Task: estimate the rev-vdW-DF2 result for CH2C(C)CHO adsorbed on the Ru (10-15) facet.
Answer: shortest C-Ru distance (adsorbate C, surface Ru) 2.01 Å, shortest O-Ru distance (adsorbate O, surface Ru) 2.12 Å, longest carbon-carbon bond length in the adsorbate 1.47 Å, C–H bond length in the adsorbate 1.10 Å and C–O bond length in the adsorbate 1.31 Å